First-principles data

When interstitial Ir in amorphous ZrSiO4 (total cell charge +2, mean over cells of the lowest-energy site) is calculated with DFT (r2SCAN) (remark: this method missed its lab check; a learned potential made the glass), the distance from Ir to its nearest atom is 1.98 Å.

We ran DFT (PBEsol) on Ir replacing W at a ⟨100⟩ dislocation of edge character in W in Im-3m (b = ⟨100⟩, line direction ⟨011⟩, slip plane (011), defect spacing of 8.9 Å along the line) and found that its distance from Ir to its nearest atom (in the bulk) is 2.76 Å and its Löwdin charge of Ir (in the bulk) is 0.30 e.